| Crystal | Space group | System | Theory | Remark | Result |
|---|---|---|---|---|---|
| NbSeI3 | C2/c | S substituting for Se (S_Se), 1/8 substitution | HSE06+D3 | - | theoretical largest gap near EF 1.586 eV; theoretical E_gap (HOMO-LUMO) 1.586 eV |
| Y4Ge2N | I4/mmm | (001) surface, 7.5 Å film | r²SCAN+rVV10 | - | DOS near EF (about ±0.2 eV) 0.720 states/eV per atom |
| Ni2CaP2O8 | R-3 | Na substituting for Ca (Na_Ca), 1/4 substitution | r²SCAN | - | total magnetic moment per cell 0.997 μB; largest atomic spin magnetic moment 1.773 μB |
| ordered Hf0.5Zr0.5STe | Cm | 2D form, 2-layer-thick film | HISS | - | theoretical minimum vertical band gap 0.963 eV |
| HfZrNbS6 | P312 | sheet, 2 layers | r²SCAN+D3(BJ) | - | mean nearest-neighbour distance 2.500 Å; distance between the outermost atomic planes 8.823 Å; mean interlayer spacing ⟨d⟩ 5.869 Å |
| NiIr2Ti3Si3 | P-62m | - | GGA-PBEsol | - | atomic volume 13.6 Å^3/atom |
| strontium pyrovanadate | C2/m | Nb substituting for vanadium (Nb_V), 1/6 substitution | HSE | - | lattice parameter along the a axis 7.573 Å; b-axis length 9.807 Å; lattice parameter c 5.082 Å; average of the 4 shortest interatomic distances from the doping site 1.837 Å; volume change per atom 1.793 % |
| VBaO2H | Pmmm | N substituting for O (N_O), 1/12 substitution | HSE | - | DOS near EF (about ±0.4 eV) 0.009 states/eV per atom; total magnetic moment per cell 11 μB; largest atomic spin magnetic moment 1.576 μB |
| ordered Sc0.2Al0.8N | I-4m2 | neutral vacant Al site (Va_Al) (site 1 of 2), 50-atom simulation cell | GGA-PBEsol | - | total magnetic moment per cell 3 μB; largest atomic spin magnetic moment 0.548 μB |
| RhSi2 | C2/m | Pt substituting for Rh (Pt_Rh), 1/12 substitution | SevenNet-l3i5 (machine-learned potential) | - | substitution energy 0.47 eV |
| MnN2Cl2 | C2/m | - | DD-RSH-CAM | not the ground state | theoretical largest gap near EF 8.189 eV; theoretical E_gap (HOMO-LUMO) 8.189 eV; largest atomic spin magnetic moment 4.715 μB |
| Bi6AgPt(11-20) surface | R-3 | film thickness 7.0 Å | MGGAC | - | DOS near EF (about ±0.2 eV) 0.357 states/eV per atom |
| Mg2ScAu4Al | R-3m | neutral Al vacancy, 32-atom cell, from the pure elements | MACE-MPA-0 (machine-learned potential) | - | defect formation energy 1.14 eV |
| Rh3Cr | Pm-3m | - | OFR2 | - | magnetic moment 0.36 μB per atom |
| Ga2Pd4LaCa | - | (11-20)-oriented slab, thickness ≈ 9 Å | v2-sregTM | - | theoretical band-gap energy 0.00 eV |
| CuNiCo5 | R3m | - | r²SCAN+rVV10 | - | DOS near EF (about ±0.2 eV) 0.804 states/eV per atom; degree of spin polarisation around EF -67.30 %; largest atomic spin magnetic moment 1.953 μB |